Formula, Symmetry, Case, Method, Result, experiment
MoMn, Cmmm, "(100) surface, 7.8 Å film", PBE, WF 3.78 eV, -
WC-type niobium(III) nitride, P-6m2, "(11-20) surface plane, 5.8 Å thick", PBEsol, WF 3.71 eV, NbN (phase not stated): work function 3.92 eV
CoVSi, F-43m, -, r2SCAN, calculated maximum gap around the Fermi energy 0.806 eV; calculated gap between the highest occupied and lowest unoccupied levels 0.806 eV, -
AlGaO3, R-3, -, PBE, volume 9.4 Å³ per atom, -